Computed values

Crystal & System & Method & Remark & Result \\
\hline
clean Ru(0001) surface & surface Ru atom (bonded to 9 Ru, and to O of the adsorbate; level with the adsorbate-free surface's top heavy atom; one of 5 alike) beside reacted RuO4 (split into O2Ru (on Ru) and 2 × O (on Ru)), coverage 0.99 × 10¹⁴ cm⁻² & RPBE ΔSCF on r2SCAN+rVV10 geometries & its lab check passed, but had no case like this; other products may be lower & Fermi-referenced Ru 3d5/2 XPS binding energy calibrated to a single measured peak 279.99 eV; Ru 3d5/2 binding energy shift relative to the substrate peak -0.01 eV \\
bare (110) face of RuAl & surface Ru atom (bonded to 6 Al and 4 Ru, and to C of the adsorbate; 0.1 Å above the adsorbate-free surface's top heavy atom; one of 2 alike) beside intact adsorbed CoCp(CO)2, coverage 1.00 × 10¹⁴ cm⁻² & RPBE ΔSCF on r2SCAN+rVV10 geometries & its lab check passed, but had no case like this; its calibration, in a metal, may not carry over & Fermi-referenced Ru 3d5/2 XPS binding energy calibrated to a single measured peak 279.12 eV \\